Simulation summary

| formula | space group | method | remark | result |
|---|---|---|---|---|
| GeOCl₂ | Pna2₁ | HSE06+D3 | relaxed again to an a axis 12% shorter than its try's | highest Γ-point phonon frequency without LO–TO splitting (HSE06) 913 cm-1; HSE06 IR intensity ratio I_max/ΣI 38 %; IR intensity of the strongest mode (HSE06) 453 km/mol per formula unit; total IR intensity per unit volume (HSE06) 12.24 km/mol per Å³; HSE06 frequency of the most intense IR mode 841 cm-1 |
| Cu₂NiO₃ | Pmmn | HSE06 hybrid DFT | - | highest Γ-point phonon frequency without LO–TO splitting (HSE06) 587 cm-1; IR intensity of the strongest mode (HSE06) 1209 km/mol per formula unit; total IR intensity per unit volume (HSE06) 52.36 km/mol per Å³; HSE06 IR intensity ratio I_max/ΣI 39 %; HSE06 frequency of the most intense IR mode 458 cm-1 |
| KNaFeGeO₄ | I4̄ | HSE06 hybrid DFT | - | highest Γ-point phonon frequency without LO–TO splitting (HSE06) 759 cm-1; IR intensity of the strongest mode (HSE06) 1082 km/mol per formula unit; total IR intensity per unit volume (HSE06) 34.60 km/mol per Å³; HSE06 IR intensity ratio I_max/ΣI 28 % |
| K₂O | P3̄m1 | HSE06+D3 | - | highest Γ-point phonon frequency without LO–TO splitting (HSE06) 270 cm-1; HSE06 IR intensity ratio I_max/ΣI 75 %; IR intensity of the strongest mode (HSE06) 712 km/mol per formula unit; total IR intensity per unit volume (HSE06) 14.75 km/mol per Å³; HSE06 frequency of the most intense IR mode 270 cm-1 |
| LuCuO2 | R-3m | HSE06 hybrid DFT | - | highest Γ-point phonon frequency without LO–TO splitting (HSE06) 683 cm-1; IR intensity of the strongest mode (HSE06) 1238 km/mol per formula unit; total IR intensity per unit volume (HSE06) 33.80 km/mol per Å³; HSE06 IR intensity ratio I_max/ΣI 62 %; HSE06 frequency of the most intense IR mode 316 cm-1 |
| BaS₂O₆ | Pa3̄ | HSE06 hybrid DFT | - | highest Γ-point phonon frequency without LO–TO splitting (HSE06) 1292 cm-1 |
| CaZr₂O₂N₂ | Cmc2₁ | HSE06 hybrid DFT | - | highest Γ-point phonon frequency without LO–TO splitting (HSE06) 702 cm-1; IR intensity of the strongest mode (HSE06) 3628 km/mol per formula unit; total IR intensity per unit volume (HSE06) 125.26 km/mol per Å³; HSE06 IR intensity ratio I_max/ΣI 32 %; HSE06 frequency of the most intense IR mode 263 cm-1 |
| Ho₆RuO₁₂ | R3̄ | HSE06 hybrid DFT | - | highest Γ-point phonon frequency without LO–TO splitting (HSE06) 727 cm-1; HSE06 Raman efficiency of the most intense line above 50 cm⁻¹ 3611.5 10⁻⁹ per cm and steradian; HSE06 Raman efficiency summed over all non-longitudinal modes above 50 cm⁻¹ 6196.7 10⁻⁹ per cm and steradian; integrated intensity of the strongest Raman mode normalized to the total spectral area, calculated with HSE06 58 %; frequency of the highest-intensity Raman-active mode at the HSE06 level 727 cm-1 |